DFT results

Task: estimate the r²SCAN result for FeCoSi (space group P-3m1).
Answer: maximum on-site magnetic moment 2.92 Bohr magnetons, saturation magnetisation μ_0M_s 1.09 T, magnitude of the spin polarization at the Fermi level 100 % and energy of the lowest non-ferromagnetic order relative to the ferromagnetic state 70 meV per magnetic atom

Q: What does HSE06 give for CaAl2P2 (space group P63/mmc)?
A: The volume is 21.3 A^3/atom.

Task: estimate the HSE06 result for AgZnGaTe3 (space group Cm).
Answer: minimum vertical separation between the two lowest conduction bands near the CBM (HSE06, up to 5 eV) 1.30 eV

Task: estimate the r²SCAN result for α-La2S3.
Answer: modulus of rigidity (G) 35 GPa and elastic modulus (E) 90 GPa

Task: estimate the r²SCAN result for PdGeF6 (space group R-3).
Answer: maximum on-site magnetic moment 1.47 Bohr magnetons, saturation magnetisation μ_0M_s 0.00 T and energy of the lowest non-ferromagnetic order relative to the ferromagnetic state -3 meV per magnetic atom

Task: estimate the HSE06 result for Ta3O8 (space group Pmc21) (remark: the magnetic order is undecided).
Answer: net magnetization 0.00 μ_B/atom

Task: estimate the r²SCAN result for In3Se2S2 (space group R-3m).
Answer: net magnetization 0.00 μ_B/atom

Task: estimate the r²SCAN result for scheelite HfGeO4.
Answer: maximum acousto-optic figure of merit M2 for longitudinal waves 1.18 10⁻¹⁵ s³/kg, max. Brillouin FOM (n⁷p²/ρv) 26.9 10⁻⁹ m² s/kg, orientation-averaged dn/dp -0.89 10⁻³ per GPa and maximum stress-optic constant C 4.49 per TPa